Computed values

compound & space group & system & functional & result \\
\hline
Rh7B3 & P63mc & (11-20) surface & r2SCAN meta-GGA & surface energy 2.27 J/m² \\
KTa(BO3)2 & R-3 & - & HSE06 hybrid DFT & calculated least direct gap 5.16 eV \\